Computed values

At the WC level, LaGaGe (space group I41md) shows a DOS within ~0.2 eV of EF of 0.352 states/eV per atom.
According to DFT (PBE), RhCo (space group P-6m2) (remark: doubtful) has a DOS within ~0.2 eV of EF of 1.139 states/eV per atom.
At the DFT (PBE) level, Hf2NiCu (space group Amm2) ((010)-plane biaxial strain: +0.8%) (remark: doubtful: the average over energy may be far from the value at the Fermi level itself, and can even change the other way) shows a DOS within ~0.2 eV of EF of 0.978 states/eV per atom.
According to PW91, Zr3TaAl2C2 (space group P3m1) has a DOS within ~0.2 eV of EF of 0.364 states/eV per atom.
At the DFT (PBEsol) level, TaSiC2 (space group P63mc) shows a DOS within ~0.2 eV of EF of 0.331 states/eV per atom.
According to DFT-LDA, CdSiSb2 (space group R3m) has a DOS within ~0.2 eV of EF of 0.341 states/eV per atom and a mean magnitude of the group velocity on the Fermi surface of 4.476 10⁵ m/s.
According to DFT (PBEsol), TiN (space group Fm-3m) (cell parameters taken from HfN) has a DOS within ~0.2 eV of EF of 0.542 states/eV per atom, a mean magnitude of the group velocity on the Fermi surface of 5.829 10⁵ m/s, a G_VRH of 101.7 GPa, a modulus of elasticity (Hill average) of 232.2 GPa, an elastic constant C11 of 199.3 GPa and an elastic constant C12 of 62.54 GPa. In experiments on unstrained TiN (cubic, Fm-3m), the shear modulus is 192 GPa and the Young's modulus is 370 GPa.
According to DFT (PBE), a sheet of TaWSe4 (in-plane uniaxial ε = +1%, ⊥ shortest lattice translation) has a DOS within ~0.2 eV of EF of 0.532 states/eV per atom, an energy difference ΔE with respect to the unstrained lattice of 0.881 meV atom⁻¹ and a uniaxial stress (tension positive) of 0.900 N/m.
At the DFT (PBEsol) level, Ce2RuInO6 (space group P4/mmm) (remark: doubtful) shows a DOS within ~0.2 eV of EF of 1.844 states/eV per atom, a spin polarisation in the vicinity of the Fermi level of 89.25 % and a largest atomic spin magnetic moment of 0.912 μB.
According to DFT (PBEsol), Ag3Cu2NiSn2 (space group R3m) (at 12 GPa) has a DOS within ~0.2 eV of EF of 0.334 states/eV per atom.
According to DFT (r2SCAN), B11 ZrAg (space group P4/nmm) (-1.5% biaxial strain in the (100) plane, other dimensions held) has a DOS within ~0.2 eV of EF of 0.526 states/eV per atom, a mean magnitude of the group velocity on the Fermi surface of 5.143 10⁵ m/s, an energy difference ΔE with respect to the unstrained lattice of 7.321 meV atom⁻¹ and a direction-averaged in-plane stress σip (positive for tension) of -4.069 GPa.
At the DFT (r2SCAN) level, CdSnPCl (space group P3m1) shows a DOS within ~0.2 eV of EF of 0.178 states/eV per atom.
According to r²SCAN+rVV10, ordered Ba1.5Sr0.5Bi (space group Immm) has a DOS within ~0.2 eV of EF of 0.394 states/eV per atom.
At the DFT-LDA level, ordered Hf0.5Zr0.5N (space group C2/m) shows a DOS within ~0.2 eV of EF of 0.307 states/eV per atom.
According to DFT (PBE), Pd2InSb (space group Pmma) ((010)-plane biaxial strain: -2%) has a DOS within ~0.2 eV of EF of 0.407 states/eV per atom, an energy difference ΔE with respect to the unstrained lattice of 6.449 meV atom⁻¹ and a direction-averaged in-plane stress σip (positive for tension) of -2.558 GPa.
At the DFT (r2SCAN) level, HfTaC2 (space group R-3m) shows a DOS within ~0.2 eV of EF of 0.213 states/eV per atom.
At the DFT-LDA level, SnCuO2 (space group P4mm) shows a DOS within ~0.2 eV of EF of 0.464 states/eV per atom and a mean magnitude of the group velocity on the Fermi surface of 3.113 10⁵ m/s.
At the SCAN level, AlVN2H (space group P-6m2) ((0001)-plane biaxial strain: +2%) shows a DOS within ~0.2 eV of EF of 0.122 states/eV per atom, a spin polarisation in the vicinity of the Fermi level of 28.24 % and a largest atomic spin magnetic moment of 0.959 μB.
According to DFT (PBEsol), VN (space group P63/mmc) has a DOS within ~0.2 eV of EF of 0.465 states/eV per atom, a mean magnitude of the group velocity on the Fermi surface of 2.757 10⁵ m/s and a relative energy (rocksalt phase = 0) of -91.84 meV atom⁻¹.
According to DFT (PBEsol), LaIr2Si2 (space group I4/mmm) has a DOS within ~0.2 eV of EF of 0.383 states/eV per atom, a Drude plasma energy ħω_p averaged over directions of 4.025 eV, an in-plane Drude plasma frequency of 3.339 eV, a free-carrier plasma energy in the c direction of 5.129 eV, a bulk resistivity × MFP, directional mean of 16.52 10⁻¹⁶ Ω m² and a basal-plane ρλ of 21.98 10⁻¹⁶ Ω m².
According to vdW-DF-cx, Ag2Cu3InSn2 (space group Pm) (+2% biaxial strain in the (100) plane, other dimensions held) has a DOS within ~0.2 eV of EF of 0.347 states/eV per atom.
At the DFT-LDA level, TaMoSe3Te (space group P3m1) shows a DOS within ~0.2 eV of EF of 0.453 states/eV per atom.
According to LDA (VWN), PtNi5 (space group P2/m) has a DOS within ~0.2 eV of EF of 1.773 states/eV per atom, a spin polarisation in the vicinity of the Fermi level of -72.95 % and a largest atomic spin magnetic moment of 0.718 μB.
At the DFT (r2SCAN) level, Ca2ZnGe3H2 (space group Pm) shows a DOS within ~0.2 eV of EF of 0.014 states/eV per atom.
According to DFT (PBEsol), MgPbSn (space group Fmmm) has a DOS within ~0.2 eV of EF of 0.472 states/eV per atom.
According to RPBE, Ni2InSb (space group Pmn21) has a DOS within ~0.2 eV of EF of 0.462 states/eV per atom.
According to DFT-LDA, In2AlN2Sb (space group P3m1) (remark: doubtful) has a DOS within ~0.2 eV of EF of 0.194 states/eV per atom.
At the DFT-LDA level, SrAg3AuSb2 (space group R3m) shows a DOS within ~0.2 eV of EF of 0.177 states/eV per atom.
According to DFT (PBEsol), Cu (space group Fm-3m) ((001)-plane biaxial strain: +1.6%) has a DOS within ~0.2 eV of EF of 0.296 states/eV per atom, a mean magnitude of the group velocity on the Fermi surface of 10.96 10⁵ m/s, an energy difference ΔE with respect to the unstrained lattice of 1.999 meV atom⁻¹ and a direction-averaged in-plane stress σip (positive for tension) of 1.546 GPa.
At the DFT (r2SCAN) level, bcc Fe (space group Im-3m) shows a DOS within ~0.2 eV of EF of 0.749 states/eV per atom, a mean magnitude of the group velocity on the Fermi surface of 4.411 10⁵ m/s, a spin polarisation in the vicinity of the Fermi level of -67.58 %, a G_VRH of 66.24 GPa, a modulus of elasticity (Hill average) of 177.0 GPa and an elastic constant C11 of 228.1 GPa. Measurements on it find a shear modulus of 81.6 GPa (293 K, soft), a Young's modulus of 206 GPa (293 K) and a C11 of 233 GPa (α, single crystal).
At the DFT (r2SCAN) level, Ti2CN (space group R-3m) ((0001)-plane biaxial strain: +2.25%) shows a DOS within ~0.2 eV of EF of 0.303 states/eV per atom and a mean magnitude of the group velocity on the Fermi surface of 6.334 10⁵ m/s.
At the DFT (PBEsol) level, ordered Pd2Ge0.5Si0.5 (space group P-6m2) (at p = 4.5 GPa) shows a DOS within ~0.2 eV of EF of 0.493 states/eV per atom.